Calculated properties

wurtzite ZnO (P63mc), Mn on Zn's site, charge 0, spin 5/2, about C3v symmetry, nucleus: O with 4 Zn at 1.97 to 1.98 Å, 4.97 Å from the atom with the most spin, mean of 9 alike / r2SCAN on HSE06 geometries (remark: in a test radical the isotropic part was over 25% off the all-electron value) / isotropic hyperfine parameter a for ¹⁷O -0.70 MHz / ¹⁷O dipolar hyperfine coupling T (A∥ = a_iso + 2T) -0.11 MHz
GaN, V(Ga)–Zn(Ga) center, net spin 2 μB at charge -2 and 1 μB at charge -3, in a metastable form at charge -3 / HSE06 hybrid DFT (remark: the pair isn't bound at some charges; from an extrapolated curve; such barriers missed their lab check, and real ones can be far lower) / height of the crossing point above the initial-state minimum in the configuration coordinate diagram, electron capture at q = -2 0.05 eV / classical thermal barrier for hole capture from the 1D configuration-coordinate model, starting charge state -3 1.65 eV
zircon-type HfSiO₄, point defect Arᵢ / r2SCAN with HSE06 band edges (remark: the carriers may be the host's own; a lower state may be missing; the guest may have taken a host atom's site) / ZPL energy for electron capture by the +2 charge state 5.34 eV / relaxation energy for electron capture in charge state +2 3.94 eV / 300 K emission peak width (FWHM) for capture of a CBM electron by the +2 charge state 1.36 eV
O vacancy next to 2 N incorporated in place of 2 O near the interface of an amorphous SiO₂ film on amorphous InGaZnO₄ in model 2, 2.3 Å into the amorphous InGaZnO4 from interface 1 / HSE06 hybrid DFT (remark: one site in one model; the glass itself may hold the carrier; involves a charge at which two N have bonded as N2 or its anion; the defect moves or rebonds away from this site; an unsure charge correction; its depth differs with its charge; this method missed its lab check) / thermodynamic charge-state transition energy (+6/+5) measured from the valence band top of amorphous InGaZnO₄ 2.31 eV
alpha-Al2O3 (R-3c), interstitial Fe, net spin 3 μB at charge +1 and 2 μB at charge 0 / HISS (remark: such values missed their lab check) / emission linewidth at 0 K for hole capture by the 0 charge state 0.79 eV
a-Ga-Zn-O (cation ratio Ga:Zn = 5:1), metal atom (of those within 4 Å) whose 1s level changes most at an O vacancy (charge +2) / r2SCAN ΔSCF (remark: not checked against measurements; a learned potential made the glass; some sites include a lasting rearrangement of the glass) / Ga 2p ΔBE spread (1σ over the 28 selected sites that are Ga) 0.31 eV
Nb₄N₃ (I4/mmm), chromium diffusion via vacancies, on Nb's site, paired with a vacancy of Nb / PBEsol on r2SCAN geometries (remark: not checked against measurements) / binding energy of the solute–vacancy pair (positive values mean binding) 0.08 eV
near-interface Si dangling bond with three Si back-bonds at HfSiO₄/Si(001), 0.6 Å into the Si from interface 1, the upper (001) face of Si against HfSiO4, total charge 0, reaction: Si-H + H2O → Si-OH + H2 / r2SCAN+rVV10 + transition-state theory with a kT/h prefactor (remark: one path at one site in one model; not checked against measurements) / log10 of the forward rate constant (s⁻¹) from the ZPE-corrected barrier at 125 °C -11.0 / log10 of the forward rate constant (s⁻¹) from the ZPE-corrected barrier at 400 °C -1.0 / log10(k_reverse [s⁻¹]) at 125 °C, incl. ZPE -4.8 / log10(k_reverse [s⁻¹]) at 400 °C, incl. ZPE 2.7
monoclinic ZrO₂, Si(Zr)–Hf(Zr) center, charge -1, spin 1/2, about C1 symmetry, nucleus: O with 3 Zr at 2.08 to 2.14 Å, 2.84 Å from the atom with the most spin / HSE06 hybrid DFT / smallest-magnitude principal value of the ¹⁷O hyperfine tensor -34.9 MHz / intermediate-magnitude principal value of the ¹⁷O hyperfine tensor -35.0 MHz / ¹⁷O A-tensor eigenvalue of largest magnitude -46.4 MHz / core correction A1c to the ¹⁷O Fermi-contact hyperfine coupling 2.32 MHz
polar orthorhombic ZrO₂ (space group 29) with cation-site Sc at 12.5% and compensating O vacancies on 3.12% of the O sublattice, clamped to the polar phase's (001) plane at -2% biaxial strain, in its own lowest orientation, one quasi-random Zr28Sc4O62 cell / r2SCAN+rVV10 / mean Sc charge state from Bader partitioning, positive for electron loss 2.12 e / mean Zr charge state from Bader partitioning, positive for electron loss 2.68 e / mean O charge state from Bader partitioning, positive for electron loss -1.35 e
the reaction CCHCHCHCHC* → 2 CHCHC* on Si-terminated Mo5Si3(110) / optB88-vdW//rev-vdW-DF2 (remark: the same calculation in rev-vdW-DF2 missed its lab check) / intrinsic activation energy of the surface step, from the adsorbed reactant 1.61 eV
gaseous Ru(acac)2(cod), name: bis(acetylacetonato)(1,5-cyclooctadiene)ruthenium / ωB97M-V without VV10//ωB97X-D3(BJ) (remark: not checked against measurements) / mean static electronic polarisability 39.2 Å3